r2SCAN run on ordered Hf0.5Zr0.5Si (Amm2), gallium dopant on a silicon site (Ga_Si) (next to 4 Hf, 2 Si and 3 Zr), 1 in 12 finished: energy of substitution = 0.24 eV
MS-B86bl run on TiMo3S5Se3 (P3m1), tellurium dopant on a selenium site (Te_Se) (site 3 of 3), 1 in 9 (remark: doubtful: it includes the strain energy of another functional's geometry) finished: energy of substitution = 0.59 eV